Calculated properties

| crystal | space group | case | theory | remark | magnetic moment per atom [μ_B/atom] |
|---|---|---|---|---|---|
| Hf3VCN3 | Amm2 | - | DFT (PBE) | - | 0.12 |
| FeNiGe<sub>2</sub>O<sub>6</sub> | R-3 | - | RPBE | not the ground state | 0.60 |
| FeCoPdCu | Pmmm | +3% biaxial strain in the (001) plane | BLYP | - | 1.24 |
| Dy-Pt-Bi compound DyPtBi | F-43m | -0.5% equibiaxial strain in (001) | r2SCAN meta-GGA | doubtful: the cells may be in different spin or electronic states, so their differences needn't come from the stated change | 1.60 |
| GdCoSb | Pnma | - | PBE+U | - | 2.10 |
| Co-Pt-Cu compound CoPtCu | P3m1 | +1.6% equibiaxial strain in (0001), other strain components zero | DFT (PBE) | - | 0.65 |
| Mn-Pt-Al compound Mn<sub>3</sub>Pt<sub>12</sub>Al | P-6m2 | - | DFT (PBE) | - | 0.73 |
| VBGe2 | R3m | - | DFT-LDA | - | 0.67 |
| Ce3Sn | Pm-3m | - | DFT-LDA | - | 0.32 |
| NaCoF4 | Cmmm | -1.5% biaxial strain in the (001) plane | SCAN | - | 0.67 |
| V<sub>2</sub>SSe<sub>2</sub> | P-3m1 | under 3 GPa pressure | DFT-LDA | - | 0.00 |
| potassium copper iron hydride K<sub>2</sub>CuFeH<sub>6</sub> | P4/mmm | - | DFT (PBEsol) | - | 0.20 |